First-principles data

Q: What does PET-OMAD-S+D3(BJ) (machine-learned potential) give for sylvanite AuAgTe4 (uniaxial [010] strain of +1.5%) (remark: doubtful: it relaxed to a cell whose proportions differ from the given one's by over 8%)?
A: The lowest optical phonon at the zone centre (negative if imaginary) is 45.71 cm⁻¹.

Task: estimate the r²SCAN result for boron subphosphide (B6P) (R-3m, No. 166).
Answer: lowest optical phonon at the zone centre (negative if imaginary) 343.2 cm⁻¹

Q: What does GGA-PBEsol give for Al3Sb2As (P3m1, No. 156)?
A: The lowest optical phonon at the zone centre (negative if imaginary) is 44.43 cm⁻¹.

Q: What does PET-MAD-S 1.6 (machine-learned potential) give for BaSrMg4Sb4 (P-3m1, No. 164)?
A: The lowest optical phonon at the zone centre (negative if imaginary) is 45.79 cm⁻¹.

Q: What does PET-MAD-S 1.6 (machine-learned potential) give for PdNiSi2 (P4mm, No. 99)?
A: The lowest optical phonon at the zone centre (negative if imaginary) is 138.4 cm⁻¹.

Q: What does PET-OMat-S (machine-learned potential) give for Mg3ZnO4 (Pm-3m, No. 221) ((001)-plane biaxial strain: -1%)?
A: The lowest optical phonon at the zone centre (negative if imaginary) is 174.2 cm⁻¹.

Task: estimate the MACE-MPA-0 (machine-learned potential) result for MnFePtCo (P4mm, No. 99).
Answer: lowest optical phonon at the zone centre (negative if imaginary) 111.1 cm⁻¹

Task: estimate the PET-OMAD-S (machine-learned potential) result for ZrAl2 (Fddd).
Answer: lowest optical phonon at the zone centre (negative if imaginary) 25.91 cm⁻¹

Task: estimate the PET-OMAD-S (machine-learned potential) result for HfTi2N3 (P-3m1, No. 164).
Answer: lowest optical phonon at the zone centre (negative if imaginary) 139.7 cm⁻¹

Q: What does SevenNet-0 (machine-learned potential) give for RhPtO4 (Pmmm, No. 47)?
A: The lowest optical phonon at the zone centre (negative if imaginary) is -39.59 cm⁻¹.

Q: What does GGA-PBEsol give for InAlPSb (Pmm2, No. 25) (uniaxial [001] strain of +1.2%)?
A: The lowest optical phonon at the zone centre (negative if imaginary) is 63.29 cm⁻¹.

Task: estimate the SevenNet-0 (machine-learned potential) result for Hf2Ti2VN5 (R3m, No. 160).
Answer: lowest optical phonon at the zone centre (negative if imaginary) 71.91 cm⁻¹